Computed values

With r2SCAN (CP2K, relaxed), we obtain for Na migrating along O-Si⁴⁺-O in a-SiO2 (model D, around site 18, Si-O-Si angles 116° and 148°) a ΔE_f referenced to the same atom in the Si crystal of -2.26 eV.